Calculated properties

The etch step (*Si)2SiF2 + HF(g) + NH3(g) → (*Si)SiF3 + *SiH + NH3(g) (HF breaking the Si-Si back bond, with NH3 as the proton's relay; once the site has reacted with 1 HF) on Si(111) with a full layer of H, one on each top Si atom (lateral cell area of 1.15 nm²) was studied in r2SCAN+rVV10 (remark: not checked against measurements), where its co-adsorption energy of both molecules before reaction (negative if bound) equals -0.97 eV, its reaction energy from the separated reactants to the separated products equals -1.24 eV, its ΔE_rxn (separated reactants → adsorbed products, before desorption) equals -1.46 eV and its energy change on desorption of the gaseous product equals 0.22 eV.
Within LC-ωPBE-D3(BJ)/SMD//B3LYP-D4, the cleavage of the Si–Ge bond by HF in water for the SiF3-GeH3 cluster model of SiGe (3 additional explicit water molecules, 1 M etchant, associative mechanism) (remark: this method missed its lab check) is found to have a free energy of the product complex with respect to the isolated reactants at 25 °C of -78.8 kJ mol⁻¹.
Within rev-vdW-DF2//r2SCAN+rVV10, the etch step (*N)3Si(NH2) + H2O(g) → (*N)3Si(OH) + NH3(g) (H2O replacing NH2) on (10-10) face of beta-Si3N4 carrying 4.5 NH2 and 4.5 NH groups per square nanometer (periodic slab with a lateral area of 1.32 nm²) (remark: r2SCAN+rVV10 missed its lab check on barriers) is found to have an intrinsic activation barrier (referenced to the adsorbed reactants) of 1.18 eV, a relative TS energy (separated reactants = 0) of 0.62 eV and a backward activation energy Ea,b (adsorbed products as reference) of 1.62 eV.
Within RPBE//r2SCAN+rVV10, bis(dimethylamino)dimethylsilane adsorbed on bare Ru(0001) surface (lateral cell area: 1.01 nm²) (remark: not checked against measurements) is found to have an energy of molecular adsorption, with negative values meaning bound of 0.85 eV.